First-principles data

[r²SCAN+rVV10] alpha-silver antimony disulfide in C2/c, no. 15, neutral vacant S site: change of the net moment by a vacancy = 0.00 μB
[DFT (r2SCAN)] tetragonal Cr2Rh3 in I4/mmm, no. 139, neutral vacant Cr site: change of the net moment by a vacancy = 1.88 μB